Simulation summary

According to HSE06 hybrid DFT, Mo2NbV [Fm-3m] has an average DOS within approximately ±0.2 eV of the Fermi level of 0.543 states/eV per atom and an average Fermi velocity of 7.979 10⁵ m/s.